DFT results

r2SCAN+rVV10 on rescaled r2SCAN geometries gives an interstitial chlorine atom in Ni2Si (Pnma) (most stable site, Cl next to 4 Ni and 2 Si, Cl taken from HCl with release of H2) (remark: not checked against measurements; the small cell strains the interstitial, raising its energy) a solution energy E_sol excluding zero-point energy of 6.90 eV and an energy of solution corrected for zero-point vibrations using r2SCAN frequencies of 6.90 eV.